Task: estimate the PBEsol result for Au₂Bi₃ (space group P6₃/mmc).
Answer: calculated bandgap energy 0.0 eV

Task: estimate the AM05 result for InGaSbBi (space group I2₁2₁2₁).
Answer: calculated bandgap energy 0.0 eV

Q: What does HSE12 give for the Rh₃In(100) surface (space group Pmmn) (4.5 Å film)?
A: The calculated bandgap energy is 0.0 eV.

Q: What does HSE06 give for the La₂YNi(110) surface (space group P4mm) (9.8 Å film)?
A: The calculated bandgap energy is 0.0 eV.